Calculated properties

r2SCAN+rVV10 run on Cu2BeSiTe4 (I-42m), (111) surface (remark: may be polar) finished: surface energy γ = 0.61 J/m2
r2SCAN+U+rVV10 run on CoTeO3 (Pnma), (0 0 1) face finished: ionization potential (IP) = 5.83 eV
r2SCAN run on Y2Mo3Ge4 (Pnma) finished: modulus of elasticity in shear = 92 GPa, modulus of elasticity in tension = 229 GPa
an optimally tuned hybrid (PBE-based, with a spin-orbit correction) run on CsAgHfSe3 (Cmcm) finished: calculated Eg,dir − Eg,fund (OT hybrid functional) = 0.00 eV
r2SCAN run on HfSn11O24 (Pmmm) finished: magnetic moment per atom = 0.00 Bohr magnetons per atom
G0W0 from r2SCAN (with r2SCAN's spin-orbit coupling added) run on MgZn4Te5 (P3m1) finished: calculated lowest direct G₀W₀ quasiparticle gap including SOC = 2.36 eV, smallest vertical gap minus band gap by single-shot GW including spin-orbit effects = 0.00 eV
LDA run on Nb3Te4 (P63/m) finished: average surface energy of the equilibrium crystal shape = 0.752 J/m2, surface area fraction of the dominant form on the equilibrium crystal shape = 48 %, Wulff shape flatness = 1, elongation of the equilibrium crystal habit = 1.34, particle sphericity from the Wulff construction = 0.94, formation energy of a 5-nanometer particle = -0.349 eV atom⁻¹
PBEsol run on Y2GaSn (P2_1/m), (0 1 2) face finished: workfunction = 3.83 eV
r2SCANh run on YScSe3 (Cmcm) finished: calculated band-gap energy = 1.00 eV
r2SCAN+rVV10 run on CdAs2O6 (P-31m) finished: magnetic moment per atom = 0.00 Bohr magnetons per atom
r2SCAN run on Sc2Co (I4/mcm) finished: modulus of elasticity in shear = 12 GPa, modulus of elasticity in tension = 35 GPa
HSE06 run on hexagonal Ga2S3 finished: calculated minimum direct energy gap = 2.93 eV [expt.: Ga2S3 (Cc): band gap = 2.8 eV]
r2SCAN run on V4Ga2N (I4_1/amd), neutral v_N defect, N-rich finished: E_f = 2.79 eV
r2SCAN+rVV10 run on ErHgIn2 (P4/mmm) finished: bulk elastic modulus = 73 GPa
PBEsol run on Ba4PtTi3O12 (R-3m) finished: formation enthalpy = -2.82 eV atom⁻¹
r2SCAN run on PbTa3S6 (P6_3/mcm) finished: modulus of elasticity in shear = 45 GPa, modulus of elasticity in tension = 112 GPa